First-principles data

We ran r2SCAN on Ba2CaAu3Sn4 [P-4m2, tetragonal] and found that its states at the Fermi level is 0.43 per eV per atom.

We ran r²SCAN+rVV10 on RbAuSe [Pmma, orthorhombic] and found that its energy above hull is 5 meV/atom, its cohesive energy is 3.26 eV/atom, its density is 6.44 g/cm³ and its formation energy with spin-orbit coupling is -0.799 eV/atom.